DFT results

Compound; Method; Remark; Rate per path of hopping in the easiest direction (25 °C) [s⁻¹]; Rate per path of hopping in the easiest direction (100 °C) [s⁻¹]; Rate per path of hopping in the easiest direction (250 °C) [s⁻¹]; Rate per path of hopping in the easiest direction (400 °C) [s⁻¹]
W/Cu(111) (single adatom); transition-state theory on PBEsol with r²SCAN+rVV10's prefactor; "the same calculation in r2SCAN+rVV10 missed its lab check on barriers; only a scale, as the barrier is under 3 kT"; 4.3e+11; 5.2e+11; 6.6e+11; 7.5e+11
lone cobalt atom on ruthenium (0001) carrying 25% of a monolayer of carbon; transition-state theory on PBEsol with r²SCAN+rVV10's prefactor; "not checked against measurements; the added element's arrangement is assumed"; 0.058; 35; 53000; 3.1e+06